Formula	Case	Theory	Remark	Result
ionizing collision of an electron with a free IrCl(PF3) molecule producing Ir(PF3) + Cl⁺ + 2e	-	PBE0-D3(BJ)//ωB97X-D3(BJ)	not checked against measurements	thermochemical threshold energy at 0 K 16.45 eV
Hf-substituted perovskite SrTiO3 (5 Hf on Ti sites per 8 formula units)	one stress-free quasi-random supercell, space group: P1, pseudocubic axes: a ≤ b ≤ c, single domain, temperature: 0 K, strain: fixed	DFT (PBEsol)	the same calculation in r2SCAN+rVV10 missed its lab check; the cell is polar, so this may be a frozen ferroelectric's response; omits the quantum motion that keeps real SrTiO3 non-polar	lowest principal static permittivity 39.2; middle principal static permittivity 42.8; highest principal static permittivity 63.3
clean Ru(0001) vs. amorphous Al2O3 with 7.2 OH/nm²	initial uptake of trimethylaluminium after the inhibitor acetic acid (100 Pa; a full layer wherever it stays), at 10 Pa precursor	transition-state theory on optB88-vdW//r2SCAN+rVV10 (no better than guessing on published processes)	r2SCAN+rVV10 missed its lab check on sticking probabilities; first steps on ideal surfaces, not a film's selectivity; one patch of a glass that a learned potential made; the limits are for a further step that takes 1 s or no time; the slab has a lower form; this approach missed its lab check on selectivity; uptake on Al2O3 is rough; uptake on Ru(0001) may be too low	lower limit of log10 of the uptake rate on Ru(0001) over that on Al2O3 (150 °C) -17.0; upper limit of log10 of the uptake rate on Ru(0001) over that on Al2O3 (150 °C) -11.1
the gas-phase dissociative ionization e⁻ + SiH2(NCO) → SiH(NCO)⁺ + H + 2 e⁻	-	ωB97M-V//ωB97X-D3(BJ)	not checked against measurements	thermochemical threshold energy at 0 K 11.19 eV
SiCl2CH3(ads) → CH3(ads) + SiCl2(ads) on C54-phase TiSi2(111) with Si termination	-	RPBE//rev-vdW-DF2	-	activation barrier from the adsorbed reactant 0.80 eV
O-terminated TiN(111) (1 ML of O on the sites of the next N layer, with H on one third of the O atoms)	Br atom (bonded to Hf; accepting an H bond from O; one of 4 alike) of intact adsorbed HfBr4, θ = 1.08 nm⁻²	r2SCAN on r2SCAN+rVV10 geometries	an idealized termination	Bader charge of Br (ground state) -0.58 e; Bader charge of Br (with the core hole, counting its charge) 0.06 e; adsorbate's gain of Bader electrons with the core hole (which overstates the charge transfer) 0.44; range of the initial-state Br 3d5/2 shifts over the like atoms (highest less lowest) 0.32 eV
amorphous Al2O3 with 7.2 OH per nm²	reaction MoCl5 → MoCl4* + Cl* at a full inhibitor layer of hexafluoroacetylacetone (enol) (bound by Hhfac + OH* → C5HO2F6* + H2O; 2.7 per nm²), less one molecule per cell,, 1.11 nm² cell	HSE06-D3(BJ)//r2SCAN+rVV10	not checked against measurements; in the adsorbed product the ligand only bridges to the surface; one patch of a glass that a learned potential made; the slab has a lower form	reaction energy (from the separated reactants to the adsorbed products) -0.48 eV
clean (111) surface of rhodium	Mo atom (in F5Mo; bonded to 5 F, and to Rh of the surface) of the adsorbed product of the step MoF6 → MoF5* + F*, θ = 1.01 nm⁻²	PBEsol ΔSCF on r2SCAN+rVV10 geometries	not checked against measurements; the product may have lower forms; less sure for a transition metal in a compound	core-level Mo 3d5/2 binding-energy shift (relative to Mo bonded to 6 F in gaseous MoF6, after adding the adsorbate-free surface's work function) -7.37 eV